First-principles data

Crystal	Space group	Method	Result
hexagonal AlC$_2$W	P$\bar{6}$m2	DFT (PBEsol)	intraband plasma energy for polarisation parallel to the c axis 7.022 eV; bulk resistivity × MFP, directional mean 11.52 10⁻¹⁶ Ω m²; ρλ figure of merit for basal-plane transport 14.46 10⁻¹⁶ Ω m²; c-axis resistivity–mean free path product 8.193 10⁻¹⁶ Ω m²; Poisson's ratio from the Hill-averaged bulk and shear moduli 0.320; polycrystalline longitudinal sound velocity 6.700 km/s
Sc2TiB6	R-3m	DFT (PBEsol)	DOS near E$_F$ (about ±0.4 eV) 0.270 states/eV per atom; Voigt–Reuss–Hill shear modulus 225.0 GPa; VRH-averaged elastic modulus E 503.2 GPa; max. Γ phonon freq. (computed cell) 831.6 1/cm; mixing energy relative to TiB$_2$ and ScB$_2$ in the P6/mmm structure 17.45 meV/atom; Poisson's ratio from the Hill-averaged bulk and shear moduli 0.118